wurtzite ZnO (P63mc), S on O's site, charge +1, spin 1/2, about C1 symmetry, nucleus: Zn with 3 O at 1.95 to 1.96 Å and 1 S at 2.26 Å, 2.26 Å from the atom with the most spin | HSE06 hybrid DFT (remark: this charge is never the stable one; not fully relaxed; probably depends on the cell's size; sensitive to the k-mesh; the isotropic part lacks core polarization) | a_iso(⁶⁷Zn) -10.2 MHz | axial hyperfine parameter b(⁶⁷Zn) (where A∥ = a + 2b) -1.12 MHz
InGaZnO4 (P2/m), Mn on Ga's site, Ga and Zn ordered in rows, charge -1, spin 5/2, about Cs symmetry, nucleus: Zn with 4 O at 1.93 to 2.01 Å, 3.33 Å from the atom with the most spin, mean of 2 alike | DD-PBE0 on HSE06 geometries (remark: the isotropic part lacks core polarization) | a_iso(⁶⁷Zn) 0.98 MHz | axial hyperfine parameter b(⁶⁷Zn) (where A∥ = a + 2b) 0.13 MHz